Compound & Space group & Case & Functional & Result & expt. \\
\hline
YLiSiO₄ & P2₁/c, monoclinic & - & r²SCAN & mass per unit volume 3.76 g/cm³; E_compound − E_competing phases -8 meV atom⁻¹; energy of cohesion 6.37 eV atom⁻¹ & - \\
Tc2Si & I4/mmm & - & r²SCAN & cell volume per atom 13.2 A^3/atom & - \\
CdSbP & C2, monoclinic & temperature: 600, bands: hse06, carriers: electrons, doping: 19 & AMSET without the carriers' screening of phonons (r2SCAN's bands fitted to HSE06's, with spin-orbit coupling) & intrinsic electron–polar-phonon scattering rate at 600 K 48.2 per ps; Seebeck coefficient calculated with AMSET at 600 K and an electron concentration of 10¹⁹ cm⁻³ -263 uV/K & - \\
Mg₂Ca₂As₂O & I4/mmm, tetragonal & - & r2SCAN, without spin-orbit coupling, over all directions & electron effective mass 0.25 mₑ & - \\
Ti₆ON₅ & C2/m, monoclinic & - & r²SCAN & ρ0λ 9.4 10⁻¹⁶ Ω m²; ρ0λ along the optimal transport axis 8.3 10⁻¹⁶ Ω m²; product of bulk resistivity and mean free path along the least favourable axis 12.6 10⁻¹⁶ Ω m²; current spin polarisation (positive for majority spin) 0.00 % & - \\
VMgO₂ & R3̄m, rhombohedral & - & r2SCAN+U & cell volume per atom 9.7 A^3/atom & - \\
Gd₂NaTe₃ & Immm, orthorhombic & - & r²SCAN & E_form -1.55 eV atom⁻¹ & - \\
β-pentalithium aluminate & - & - & Boltzmann equation in r2SCAN & coherence fraction κC/(κP + κC) at room temperature from r2SCAN BTE calculations 8.00 %; ratio of maximum to minimum directional lattice thermal conductivity at room temperature from the Boltzmann transport equation with the r2SCAN functional 1.35; r2SCAN BTE phonon thermal conductivity κph in the direction of poorest heat conduction at room temperature 7.68 W/mK; mean relative phonon linewidth at room temperature (BTE, r2SCAN) 2.30 %; mean phonon thermal conductivity at room temperature calculated with the r2SCAN functional 9.04 W/mK & - \\
AlRhCa & Pnma, orthorhombic & spin-orbit: if heavy & anisotropic Eliashberg theory in r2SCAN & Tc (anisotropic Eliashberg, r2SCAN, any SOC correction included) 0.2 K & - \\
(303̄1)-oriented Co₃Mn₂Th surface & P6/mmm, hexagonal & - & r²SCAN & γ_surf 1.80 J/m^2 & - \\
Al₉Rh₃Nd₂ & Cmcm, orthorhombic & - & r2SCAN, with independent particles & imaginary part of the film's refractive index at 365 nm 2.81; optical constant n of the film at a wavelength of 365 nm 2.96 & - \\
corundum-type Ta₂Mg₄O₉ & P3̄c1, trigonal & - & r²SCAN & E_form -3.11 eV atom⁻¹ & - \\
ceria (CeO₂) & - & - & HSE & theoretical VBM–CBM gap 3.52 eV & band gap = 3.2 eV (cubic) \\
CuPd₂Zr & Pmmn, orthorhombic & - & r²SCAN & bulk modulus B0 169 GPa & - \\
silver aluminum telluride & I4̄2d, tetragonal & - & r2SCAN's bands fitted to HSE06's (with spin-orbit coupling) & HSE06+SOC band gap of the bands used 1.89 eV & - \\
MoNb₃Se₈ & Pm, monoclinic & - & optB86b-vdW & E_form -0.82 eV atom⁻¹ & - \\